First-principles data

Q: What does r2SCAN-D4//PBE0-D3(BJ) give for the gas-phase reaction Hf(NEtMe)4 + H2S → Hf(NEtMe)3(SH) + HNEtMe (remark: not checked against measurements)?
A: The ΔH_rxn at 298 K is -47.1 kJ/mol.